Computed values

| crystal | system | functional | remark | lowest segregation energy, referenced to a substitutional site in bulk RhAl (negative values favour segregation) [eV] |
|---|---|---|---|---|
| Σ3 (111)[1$\bar{1}$0] symmetric tilt CSL boundary in CsCl-type RhAl with Al substituted by Co | solute coverage of one atom per 0.61 nm² | r2SCAN | not checked against measurements | -0.26 |